Computed values

1. In2Ga2Sb3P (R3m): PBE a-axis lattice constant 4.449 Å, unit-cell edge length c 43.09 Å, density ρ 5.162 g cm⁻³, mean NN distance 2.629 Å, shortest center-to-vertex distance in the In coordination polyhedron 2.666 Å, longest In–X distance (X = first-shell neighbor) 2.885 Å